DFT results

Calculations on the (010) surface of BeCd4Se2Te3 [Cm] (8.7 Å film) with DFT-PBEsol yield an IP of 5.51 eV.
With PET-OMAD-S (machine-learned potential), we obtain for the (010) surface plane of WTa2 [Fmmm, no. 69] (t_film = 11.5 Å) a surface energy γ of 2.80 J/m^2.
With DFT-PBE, we obtain for the V(Rb)⁰ defect (8-fold site) in Rb2Hf2O5 [P4/mmm, no. 123] (supercell size: 36 atoms) (remark: doubtful: the moment doesn't fit the electron count, so bands are partly filled on this k-mesh) a net μ_spin per cell of 0.556 Bohr magnetons and a max. atomic spin moment m_s of 0.036 Bohr magnetons.
Calculations on PtNiSi2 [Pmn21] with DFT (LDA) (remark: doubtful: it includes the strain energy of another functional's geometry) yield an E_form of -0.60 eV atom⁻¹.